- (10-14) NaBiTe2 surface (R-3m): r2SCAN+rVV10 semilocal electron affinity 3.55 eV, semilocal ionisation energy 5.05 eV
- Cs2AgBiF6 (Fm-3m), (100) surface: r2SCAN+rVV10 (remark: about 1.3 eV more on a face of like energy) semilocal electron affinity 1.19 eV, semilocal ionisation energy 4.32 eV
- (1 0 0) tetragonal PbTeO3 surface: r2SCAN+rVV10 semilocal electron affinity 2.66 eV, semilocal ionisation energy 5.77 eV
- ZnTc2O8 (P-3m1), (0001) surface: r2SCAN+rVV10 semilocal electron affinity 5.52 eV, semilocal ionisation energy 9.04 eV
- (0 0 1) Bi3O2S3 surface (I4/mmm): r2SCAN+rVV10 semilocal electron affinity 4.20 eV, semilocal ionisation energy 4.75 eV
- Cs3BP2 (C2/c), (11-1) surface: r2SCAN+rVV10 (remark: about 0.7 eV less on a face of like energy) semilocal electron affinity 0.77 eV, semilocal ionisation energy 2.85 eV
- (1 0 0) zircon-type ZrSiO4 surface: r²SCAN semilocal electron affinity 2.93 eV, semilocal ionisation energy 8.17 eV
- BaSr2O3 (P-3m1), (10-12) surface: r2SCAN+rVV10 semilocal electron affinity 0.76 eV, semilocal ionisation energy 3.87 eV
- (1 0 0) Cu2ZnSnTe2Se2 surface (C2): r2SCAN+rVV10 semilocal electron affinity 4.50 eV, semilocal ionisation energy 4.69 eV
- (1 0 0) Ba3GeO surface (Pnma): r2SCAN+rVV10 semilocal electron affinity 1.35 eV, semilocal ionisation energy 1.80 eV
- (1 0 0) CaSnCl4 surface (C2/m): r2SCAN+rVV10 semilocal electron affinity 3.65 eV, semilocal ionisation energy 6.80 eV
- (0 0 1) Ba2Ho(BO3)2Cl surface (P2_1/m): r2SCAN+rVV10 (remark: 4f levels left out) semilocal electron affinity -0.01 eV, semilocal ionisation energy 4.70 eV
- (01-120) CdIn4As4Se surface (R3m): r2SCAN+rVV10 semilocal electron affinity 4.97 eV, semilocal ionisation energy 5.10 eV
- (0 0 1) Li2CaSiO4 surface (I-42m): r2SCAN+rVV10 semilocal electron affinity -1.08 eV, semilocal ionisation energy 5.13 eV
- (0 1 0) Na2Lu2B2TeO10 surface (P2_1/c): r2SCAN+rVV10 semilocal electron affinity 2.12 eV, semilocal ionisation energy 5.96 eV
- MgTe (F-43m), (110) surface: r2SCAN+rVV10 semilocal electron affinity 3.03 eV, semilocal ionisation energy 6.13 eV
- (11-20) CdAlSbTe surface (R3m): r2SCAN+rVV10 semilocal electron affinity 3.41 eV, semilocal ionisation energy 5.13 eV
- TmCuW2O8 (P2/c), (010) surface: r²SCAN (remark: 4f levels left out) semilocal electron affinity 3.85 eV, semilocal ionisation energy 5.11 eV
- (0 1 0) P2Te2O9 surface (Cc): r²SCAN (remark: a learned potential puts a cut that couldn't be used 0.10 J/m² lower) semilocal electron affinity 4.19 eV, semilocal ionisation energy 8.38 eV
- (1 1 0) Pb2Tb2O7 surface (Fd-3m): r2SCAN+rVV10 (remark: 4f levels left out) semilocal electron affinity 4.63 eV, semilocal ionisation energy 6.12 eV
- (0 0 1) KZn(HPO4)(H2PO4)·H2O surface (P-1): r2SCAN+rVV10 (remark: about 2.2 eV less on a face of like energy) semilocal electron affinity 2.46 eV, semilocal ionisation energy 7.67 eV
- Ag2SnTeS2 (Cmc21), (100) surface: r2SCAN+rVV10 semilocal electron affinity 4.65 eV, semilocal ionisation energy 5.28 eV
- (0 1 0) SrCu2GeSe4 surface (Ama2): r2SCAN+rVV10 (remark: from the mean of two faces 1.4 eV apart; about 0.5 eV more on a face of like energy) semilocal electron affinity 3.50 eV, semilocal ionisation energy 4.41 eV
- (0 0 1) SmCrO4Cl surface (C2/m): r2SCAN+rVV10 (remark: 4f levels left out) semilocal electron affinity 6.07 eV, semilocal ionisation energy 7.80 eV